DFT results

- SnTaSe4 (P-3m1), neutral Sn monovacancy (V_Sn), 24-atom host supercell, chemical potentials taken from the elemental phases: PBE (remark: doubtful: it includes the strain energy of another functional's geometry) E_form 2.85 eV
- Ti2S3Se (P3m1), neutral S monovacancy (V_S) (site 3 of 3), 24-atom host supercell, chemical potentials taken from the elemental phases: LDA (remark: doubtful: it includes the strain energy of another functional's geometry) E_form 2.96 eV